WMo [Cmmm] by DFT-PBEsol → formation energy 0.00 eV/atom
VNbCN [P-6m2, No. 187] by DFT (r2SCAN) → density of states within about 0.2 eV of the Fermi level 0.513 states/eV per atom, mean Fermi velocity 4.737 10⁵ m/s
BaSrIn₂O₅ [Cc, No. 9] by DFT-PBE (remark: without LO-TO splitting) → highest zone-center phonon frequency 617 cm-1
CeAlSn [I4₁md, No. 109], -2.4% biaxial strain in the (001) plane by DFT-PBEsol → net magnetic moment 0.32 μB/atom